Simulation summary

At the r²SCAN level, Ta solute atom at an Ru lattice site near the I1 SF on (0001) of Ru (#194) shows a Bader charge on Ta at the site closest to the fault plane of 1.38 e, a d_min(Ta–X) at the site nearest the fault plane, X = any neighboring atom of 2.697 Å, a Bader charge on Ta in the bulk-like region far from the fault of 1.40 e, a shortest bond length of Ta in the bulk-like region away from the fault of 2.669 Å and a relaxation volume far from the fault of 4.1 Å3.
At the r2SCAN+rVV10//rev-vdW-DF2 level, *CHCHCHCHC(C)O + *O → *CCHCHCHC(C)O + *OH on Ir(211) (remark: not checked against measurements) shows a ΔE_rxn (species adsorbed separately) of 0.18 eV.
At the PBEsol level, the [01-1]-oriented step edge, as found on vicinal surfaces inclined toward (111), on the (211) face of Mo (#229) (non-reconstructed (855) vicinal slab, 1 ML step height, 11.7 Å terrace width) (remark: the same calculation in r2SCAN+rVV10 missed its lab check; depends on the convention for the terraces' area, here their perpendicular projection) shows a step energy per repeat unit along the edge of 344 meV and a ledge energy per unit length of 77.8 meV/Å.
At the rev-vdW-DF2//r2SCAN+rVV10 level, the reaction SiHCl3(g) → SiCl3* + H* (dissociative adsorption; SiCl3 goes to the Si rest atom and H to the Si adatom) at an adatom and the nearest rest atom (bare Si and bare Si) on clean Si(111)-2×2 with adatoms (A_cell = 1.54 nm²) (remark: r2SCAN+rVV10 missed its lab check on barriers; a barrierless path may exist) shows an activation energy from the adsorbed state of 0.32 eV, a ΔETS (vs. separated reactants) of -0.15 eV, a reverse activation energy of 1.90 eV and an overall activation energy (maximum energy increase from any state to any later state) of 0.32 eV.
According to ωB97M-V//ωB97X-D3(BJ), the ligand redistribution In(CH₃)₃(g) + SiH₂Cl₂(g) → InH(CH₃)₂(g) + SiHCl₂CH₃(g) (remark: not checked against measurements) has a ΔH‡(298 K) relative to separated reactants on the singlet surface of 77.2 kJ/mol.
At the B3LYP-D4/C-PCM level, the first transition state in the aqueous cleavage of the Si-N bond of Si(NH2)(OH)2-N(SiH3)2 (a cluster model of silicon nitride) by water (3 further explicit waters, in pure water, associative path; at this point: Si-O forms and 2 H transfers) shows a Si–N_LG distance (LG: leaving group) of 1.750 Å, an absolute value of the imaginary frequency of 1075 cm⁻¹, a forming Si–O bond distance of 1.947 Å and an entering group–reaction centre–leaving group angle of 93 degrees.
According to rev-vdW-DF2, Ni(cyclo[C(CHCH3)CHCHCHCH]) adsorbed on Ni-terminated δ-Ni2Si(100) (axes b < a < c) has a net charge of the adsorbed species by Bader analysis of -0.30 e, a Δφ on adsorption at 1.05 nm² per adsorbate of -0.77 eV and a highest harmonic vibrational frequency of the adsorbate of 3106 cm⁻¹.
At the transition-state theory on ωB97M-V//r2SCAN+rVV10 level, bis(ethylcyclopentadienyl)ruthenium adsorbed on methylated amorphous SiO2 (a model of SiOCH), with 2.8 Si-CH3 and 1.4 OH per nm² (1.45 nm² cell, gas at 10 Pa) (remark: not checked against measurements; one patch of a glass that a learned potential made; the slab may have a lower form) shows a log₁₀ of the equilibrium fractional surface coverage of the undissociated molecule at 250 °C, reactions excluded of -5.5.
At the HSE06 on r2SCAN geometries level, a Ga atom (bonded to 4 O; to 5 O without the defect; 3.86 Å from the defect) at an O vacancy holding one H (charge +1; as H on metal; the missing O was bonded to 3 Ga; nearest metals Ga at 1.7 Å, Ga at 1.9 Å, Ga at 2.1 Å, Ga at 3.3 Å and Ga at 3.4 Å) in amorphous Ga2O3 (remark: such values missed their lab check; a learned potential made the glass) shows a ⁷¹Ga quadrupolar coupling constant C_Q of -28.4 MHz.
According to TASK on r2SCAN geometries, InGaZnO₄ (R3m) containing 3.1×10²¹ cm⁻³ of H_O defects (6.25% of O sites) (crystal with Ga and Zn in separate layers, periodic array of neutral dopants, site beside 1 Ga and 3 Zn, at the undoped r2SCAN lattice, no spin-orbit coupling) (remark: the same calculation in HSE06 missed its lab check) has an optical effective mass along the c axis (undoped host, rigid bands, same electron concentration) of 1.07 m₀ and an optical effective mass perpendicular to the c axis (undoped host, rigid bands, same electron concentration) of 0.549 m₀.
According to r2SCAN+rVV10, Pmn21-HfO₂ (polar orthorhombic) as a freestanding (011) slab 2 cation layers thick (hkl for a 3.4 × 5.1 × 3.8 Å cell, adsorbate-free, P+ and P− faces assigned as cut) (remark: not checked against measurements; the film left that phase as it relaxed, and what it became depends on the search) has a surface excess energy per unit area relative to the parent crystal, averaged over both sides of 1.347 J/m², an energy measured from that of the bulk P21/c monoclinic structure of 1022.6 meV per cation and a vacuum-level shift on going from the negatively to the positively polarised face of 0.00 eV.
According to B2GP-PLYP-D3(BJ)//ωB97X-D3(BJ), the reaction ScBr₂(NH₂)(g) + e⁻ → ScBr(NH₂)⁺(g) + Br(g) + 2e⁻ (remark: not checked against measurements) has a thermodynamic threshold (T = 0 K) of 11.14 eV.